{"formula": "Ga2BP3", "sg": "Imm2", "case": "+3% biaxial strain in the (001) plane, other dimensions held", "xc": "DFT-PBEsol", "lowest optical phonon frequency at Γ (imaginary shown as negative) [1/cm]": 107.8}
{"formula": "MoW₃S₈", "sg": "#187", "case": "(0001)-plane biaxial strain: -2.25%", "xc": "PBE+D3(BJ)", "lowest optical phonon frequency at Γ (imaginary shown as negative) [1/cm]": 21.58, "orientationally averaged electronic relative permittivity εr,∞": 11.82}
{"formula": "anatase TiO₂", "expt.": "electronic permittivity = 6.25 (anatase, at 600 nm), refractive index = 2.45 (anatase), size of the birefringence = 0.073 (anatase, at 589 nm)", "xc": "DFT-PBEsol", "lowest optical phonon frequency at Γ (imaginary shown as negative) [1/cm]": 140.1, "orientationally averaged electronic relative permittivity εr,∞": 6.716, "orientationally averaged refractive index in the long-wavelength limit": 2.591, "birefringence (ne − no)": -0.113}
{"formula": "MoS₂", "case": "two-dimensional (2D) nanosheet, uniaxial ε = +3% along the shortest lattice translation", "xc": "PET-OMAD-S (machine-learned potential)", "lowest optical phonon frequency at Γ (imaginary shown as negative) [1/cm]": 263.7}
{"formula": "Hg₈SSe₄Te₃", "sg": "#156", "xc": "PET-OMat-S (machine-learned potential)", "lowest optical phonon frequency at Γ (imaginary shown as negative) [1/cm]": 11.71}
{"formula": "AlGaIn₂O₆", "sg": "#187", "xc": "DFT-PBE", "lowest optical phonon frequency at Γ (imaginary shown as negative) [1/cm]": 86.10}
{"formula": "GaInPAs", "sg": "#156", "case": "-1% strain applied along the [0001] axis", "xc": "DFT-PBE", "lowest optical phonon frequency at Γ (imaginary shown as negative) [1/cm]": 52.03}
{"formula": "Mg2SnSiN4", "sg": "I-4", "xc": "PET-OMAD-S+D3(BJ) (machine-learned potential)", "lowest optical phonon frequency at Γ (imaginary shown as negative) [1/cm]": 218.3}
{"formula": "Ga4Te3S", "sg": "P3m1", "case": "-3% biaxial strain in the (0001) plane", "xc": "PET-OMat-S+D3(BJ) (machine-learned potential)", "lowest optical phonon frequency at Γ (imaginary shown as negative) [1/cm]": 18.60}
{"formula": "Sn₂CO", "sg": "#166", "xc": "SevenNet-l3i5 (machine-learned potential)", "lowest optical phonon frequency at Γ (imaginary shown as negative) [1/cm]": -285.3}
{"formula": "Si3Ge2Sn", "sg": "P3m1", "case": "+3.6% biaxial strain in the (0001) plane, other dimensions held", "xc": "DFT-PBEsol", "lowest optical phonon frequency at Γ (imaginary shown as negative) [1/cm]": 55.05}
{"formula": "Mo₃Ta₃N₄", "sg": "#99", "case": "-0.5% strain applied along the [110] axis", "xc": "SevenNet-0 (machine-learned potential)", "lowest optical phonon frequency at Γ (imaginary shown as negative) [1/cm]": 33.47}
{"formula": "Sc2RuFeO6", "sg": "R3", "xc": "PET-OMat-S (machine-learned potential)", "lowest optical phonon frequency at Γ (imaginary shown as negative) [1/cm]": 171.1}
{"formula": "B₅Sb₃As₂", "sg": "#44", "xc": "PET-OMat-S (machine-learned potential)", "lowest optical phonon frequency at Γ (imaginary shown as negative) [1/cm]": 103.0}
{"formula": "TiHfPb₂O₆", "sg": "#123", "xc": "DFT-PBE", "lowest optical phonon frequency at Γ (imaginary shown as negative) [1/cm]": -231.4}
{"formula": "SnSi3", "sg": "P-4m2", "case": "+3% biaxial strain in the (001) plane, other dimensions held", "xc": "GFN1-xTB (tight binding)", "lowest optical phonon frequency at Γ (imaginary shown as negative) [1/cm]": 88.93}